First-principles data

At the GGA-PBE level, GeMg₂O₈SiZn₂ (Cm, No. 8) shows an energy of mixing from MgZnGeO4 and MgZnSiO4 in the C2/m structure of 0.602 meV/atom.